First-principles data

a-HfO2 slab with 6.7 surface OH per nm², reaction C6H6N* + H2O → aniline + OH* at a full inhibitor layer of aniline (bound by aniline + OH* → C6H6N* + H2O; 4.2 per nm²), A = 1.19 nm², P = 10 Pa
functional: transition-state theory on optB88-vdW//r²SCAN+rVV10
remark: r2SCAN+rVV10 missed its lab check on layers' densities and losses; a higher saddle may lie on the way; one patch of a glass that a learned potential made
Arrhenius activation energy of the reaction from the adsorbed state (250 °C): 0.62 eV
log10 of the rate constant of the reaction from the adsorbed state in s⁻¹ (250 °C): 6.4
log10 of the reverse rate constant in s⁻¹ (250 °C): 8.5
log10 of the reaction probability per collision (250 °C): -1.7